r2SCAN predicts that Zn substituting for Co at the Σ11 (113)[11̄0] symmetric tilt grain boundary in fluorite CoSi₂ (solute coverage of 1.07 nm⁻²) (remark: not checked against measurements) has an E_seg (best site, relative to the matching site in bulk CoSi₂, negative if bound) of -0.35 eV.